{"formula": "Zr2Al2O7 glass", "case": "one Ne atom, min.-energy site, 1 cell, d(center–nearest atom) = 2.14 Å in pristine glass, min. contact d(Ne···O) = 2.36 Å", "xc": "PBE0-D3(BJ) on r2SCAN+rVV10 geometries", "remark": "not checked against measurements; a learned potential made the glass", "solution energy E_sol (gas-phase reference, negative = bound) [eV]": 1.06}
{"formula": "trigonal ditungsten carbide", "sg": "P-31m", "case": "vacancy-assisted Nb migration, replacing tungsten, with a tungsten-site vacancy as its partner", "xc": "PBEsol on r2SCAN geometries", "remark": "not checked against measurements; activation energies built on it missed their lab check", "barrier to long-range 3D migration [eV]": 3.14, "E_saddle,max (solute hops) − E_min (solute–vacancy pair) [eV]": 3.09}
{"formula": "trigonal tantalum hemicarbide", "sg": "P-3m1", "case": "interstitial Cl atom, Cl_C plus the kicked-out C atom, p_Cl2 = 1 bar, competing compounds not considered", "xc": "PBEsol on rescaled r2SCAN geometries", "remark": "not checked against measurements; the lowest interstitial has a host atom off its site, which may take a high barrier to reach; in the undisturbed crystal it would dissolve less, bind to vacancies more strongly and perhaps move faster", "log₁₀ ceq (dissolved Cl atoms per host atom, T = 100 °C)": -54.5, "log₁₀ ceq (dissolved Cl atoms per host atom, T = 400 °C)": -32.2, "log₁₀ ceq (dissolved Cl atoms per host atom, T = 800 °C)": -21.8}
{"formula": "enolic hexafluoroacetylacetone on pristine aluminum(111)", "case": "0.91 intact molecules per nm²", "xc": "r2SCAN+rVV10", "remark": "this method missed its lab check", "adsorption energy, negative when adsorption is favourable [eV]": -1.80}
{"formula": "HZO", "sg": "Pc", "case": "C-on-O substitution, 2Hf+2Zr-coordinated O site (mean 2.19 Å), net spin polarization 1 μB in the -1 charge state and 0 μB in the -2 charge state", "xc": "DFT-HSE06", "remark": "one charge is never the lowest (negative U); such values missed their lab check", "Franck–Condon shift dFC in charge state -1, from the geometry of charge state -2 [eV]": 1.01, "electron–phonon coupling strength (Huang–Rhys factor) in charge state -1, from the geometry of charge state -2": 28, "1D effective phonon energy ħΩ, charge -1, -1/-2 CCD [meV]": 30, "Franck–Condon shift dFC in charge state -2, from the geometry of charge state -1 [eV]": 1.05, "electron–phonon coupling strength (Huang–Rhys factor) in charge state -2, from the geometry of charge state -1": 28, "1D effective phonon energy ħΩ, charge -2, -1/-2 CCD [meV]": 31}
{"formula": "Ag", "sg": "Fm-3m", "case": "Pt on Ag's site at the coherent twin boundary on (111)", "xc": "r2SCAN (VASP)", "Bader charge of Pt at the site nearest the fault plane [e]": -0.5, "d_min(Pt–Ag) at the site closest to the fault plane [Å]": 2.884, "off-site shift Δr(Pt) at the site closest to the fault [Å]": 0.00, "platinum Bader net charge away from the fault (bulk-like site) [e]": -0.5, "shortest Pt–Ag bond length far from the fault [Å]": 2.884, "off-site shift Δr(Pt) at a site remote from the fault [Å]": 0.00}
{"formula": "reaction Ru(chd)(CO)3* → Ru(CO)3* + chd* on Al-terminated RuAl(100) precovered with 14.9 Al per nm²", "case": "1.61 nm² cell, chd: 1,3-cyclohexadiene", "xc": "harmonic transition-state theory on RPBE//rev-vdW-DF2", "remark": "the layer is metastable; DFT didn't follow the whole path; may be too fast, as any rise to the separated fragments isn't counted", "log10 γ at 300 °C, γ = reaction probability per gas-surface collision": -23.3}
{"formula": "α-AlF3(01-12), six-coordinated site", "case": "ligand transfer F* + AlCl(CH3)2 → Cl* + AlF(CH3)2, which hands Cl to a top Al atom (originally bonded to 6 F; already with 1 Cl in place of as many F), simulation cell with a 1.92 nm² cross-section parallel to the surface", "xc": "r2SCAN+rVV10", "ZPE contribution to the adsorption energy of the unreacted adsorbed state [eV]": 0.08}
{"formula": "pristine α-Al2O3(1-102)", "case": "ordered monolayer of the sulfonic acid C6H6O3S (R-SO3H → RSO3* + H*, R = phenyl, H* on a surface anion), 2-molecule cell, 2.74 molecules/nm²", "xc": "optB88-vdW on rev-vdW-DF2 geometries", "remark": "not checked against measurements", "per-molecule reaction energy ΔEr (from the uncoated surface and gaseous reactant, ΔEr < 0 favorable) [eV]": -3.93}
{"formula": "orthorhombic silicon carbodiimide nitride", "sg": "Aea2", "case": "Nb-on-C substitution", "xc": "DFT-r2SCAN", "minimum Nb–N interatomic distance in charge state -1 [Å]": 1.84, "Nb off-site displacement, q = -1 [Å]": 1.23, "minimum Nb–N interatomic distance in charge state -2 [Å]": 1.85, "Nb off-site displacement, q = -2 [Å]": 1.25, "minimum Nb–N interatomic distance in charge state -3 [Å]": 1.83, "Nb off-site displacement, q = -3 [Å]": 1.30}
{"formula": "an O vacancy in amorphous In-Ga-Zn oxide (In:Ga:Zn = 2:1:1)", "case": "32 sampled sites that can trap electrons, Fermi level at the conduction band minimum", "xc": "DD-PBE0", "remark": "a learned potential made the glass; not checked against measurements", "fraction of sites where charge state 0 has the lowest formation energy [%]": 53, "fraction of sites where charge state +2 has the lowest formation energy [%]": 47}
{"formula": "hexagonal tantalum nitride", "sg": "P-6m2", "case": "free-standing 1.3 nm thick (0001) film, 9-atomic-layer slab, Ta termination on both surfaces, ordered N overlayer adsorbed on the upper one at a coverage of 6.7 atoms/nm²", "xc": "DFT-r2SCAN", "remark": "this method missed its lab check on elements' work functions", "WF (avg. of top and bottom faces) [eV]": 5.39}
{"formula": "hydroxylated monoclinic ZrO2(001) surface bearing 7.5 bridging OH per nm²", "case": "reaction O-Zr(NMe2)3* + H2O → O-Zr(NMe2)2(OH)* + HNMe2 (co-reactant's ligand exchange; following O-H* + Zr(NMe2)4 → O-Zr(NMe2)3* + HNMe2; the grafted Zr is bonded to two O and one OH of the surface), calculated in a cell of 1.07 square nanometers", "xc": "transition-state theory on r2SCAN+rVV10", "remark": "this method missed its lab check on barriers; a higher saddle may lie on the way; a lower path may exist; the barrier may be largely the molecule's release from another site", "log10 of the pseudo-first-order rate constant (s⁻¹) for reaction of a free site with the gas at 1 Torr and 200 °C": 5.0, "log10 of the pseudo-first-order rate constant (s⁻¹) for reaction of a free site with the gas at 1 Torr and 300 °C": 4.5, "log10 of the pseudo-first-order rate constant (s⁻¹) for reaction of a free site with the gas at 1 Torr and 400 °C": 4.1, "decadic logarithm of the unimolecular rate constant (s⁻¹) for reaction of the adsorbed complex at 100 °C": 4.3, "decadic logarithm of the unimolecular rate constant (s⁻¹) for reaction of the adsorbed complex at 200 °C": 6.0, "decadic logarithm of the unimolecular rate constant (s⁻¹) for reaction of the adsorbed complex at 300 °C": 7.1}
{"formula": "monolayer NbOBr2 in the NbOI2 structure", "case": "ε = +2% along the M–O chain direction, halogen-bridged axis held fixed, relaxed from a polar initial structure", "xc": "DFT (LDA)", "remark": "not checked against measurements", "calculated bandgap [eV]": 0.83}
{"formula": "aqueous Si(OSiH3)(OH)2-OSiH3 + H3PO4 reaction (Si–O cleavage, SiO2 cluster model)", "case": "6 added explicit waters, c(etchant) = 1 mol/L, along the associative path", "xc": "ωB97M-V/SMD//B3LYP-D4", "remark": "this method missed its lab check", "largest free energy barrier at 25 °C measured from the reactants or any preceding minimum [kJ/mol]": 71.6, "log10 of the Eyring rate constant per bond (s⁻¹) at 25 °C and 1 M etchant": 0.3, "common logarithm of the per-bond second-order rate constant k2 in L mol⁻¹ s⁻¹ (Eyring theory, 25 °C, infinite dilution)": 0.3}
{"formula": "bare Si0.5Ge0.5(100) slab with surface dimers buckled in a p(2 × 2) pattern", "case": "O atom (bonded to 2 Si of the surface; one of 3 alike) of reacted O3 (split into 3 × O (on Si)), surface coverage 0.82 nm⁻²", "xc": "r2SCAN ΔSCF on r2SCAN+rVV10 geometries", "remark": "one random arrangement of the alloy; other products may be lower", "EB(O 1s) (adsorbate-free surface E_vac = 0, calibrated to one experimental line) [eV]": 536.09}